Simulation summary

Crystal	Space group	Case	Functional	¹⁴N HFC principal value A_ii (lowest in magnitude) [MHz]	Principal component of A(¹⁴N) with the second-largest magnitude [MHz]	Largest-magnitude principal value of the ¹⁴N hyperfine tensor [MHz]	Core-polarization contribution to the ¹⁴N isotropic hyperfine coupling constant [MHz]
wurtzite AlN	P63mc	Be on Al's site next to Ca on Al's site, charge -1, spin 1/2, about C1 symmetry, nucleus: N with 4 Al at 1.86 to 1.90 Å, 2.82 Å from the atom with the most spin	HSE06	0.39	0.39	5.74	-1.59